DFT results

| Crystal | Symmetry | Case | Theory | Remark | Result |
|---|---|---|---|---|---|
| TiCo2As12 | C2/c | - | DFT-PBE | - | volume 18 A^3/atom |
| ordered Cd0.5Zn0.5Ga2O4 | F-43m, #216 | - | MACE-MPA-0+D3(BJ) (machine-learned potential) | - | volume 11 A^3/atom |
| ordered PbS0.5Se0.5 | - | two-dimensional crystal, uniaxial strain of +4% parallel to the shortest primitive vector | HSEsol | doubtful | ionization potential 4.7 eV |
| Cu5FeSe6 | P3m1, #156 | ε_biax = +3% in the (0001) plane | DFT-PBE | - | electronic DOS in a window of about ±0.4 eV centered on the Fermi energy 0.608 states/eV per atom; DOS spin polarization near E_F -32.40 %; largest local magnetic moment (spin contribution) 2.540 Bohr magnetons |
| CdZn2O3 | P3m1, #156 | ε_biax = -2% in the (0001) plane | DFT-PBE | - | computed E_g 0.0 eV |
| ordered Ga0.5Al0.5As0.5Sb0.5 | P3m1, #156 | (0001)-plane biaxial strain: +1.6%, cell clamped out of plane | DFT-PBE | doubtful: the gap is so narrow that the bands may be crossed or inverted | computed E_g 0.0 eV |
| TiTaSi2 | Pmmm, #47 | - | WC | - | electronic DOS in a window of about ±0.2 eV centered on the Fermi energy 0.526 states/eV per atom; average band velocity magnitude at E_F 5.382 10⁵ m/s |
| ordered WS0.75Se1.25 | Pm, #6 | [010]–[001] shear strain: +2.4% | DFT (LDA) | - | directionally averaged hole effective mass (harmonic mean) 0.779 m_0; ΔE vs. the undeformed cell 0.696 meV atom⁻¹; shear stress τ 0.490 GPa |